{"formula": "InGa6P5As2", "sg": "R3m, #160", "xc": "LDA", "remark": "doubtful: the gap is so narrow that the bands may be inverted", "hole mass (harmonic mean over directions) [m_e]": 0.172}
{"formula": "BaSeBr", "sg": "Immm, #71", "xc": "PBEsol", "remark": "doubtful", "hole mass (harmonic mean over directions) [m_e]": 1.922}